crystal & space group & functional & volume [Å³/atom] \\
\hline
TiTa5Pt2 & P-4m2 & LDA & 16.3 \\
monoclinic Mg2OS4Zn3 & C2, no. 5 & r²SCAN & 18.5 \\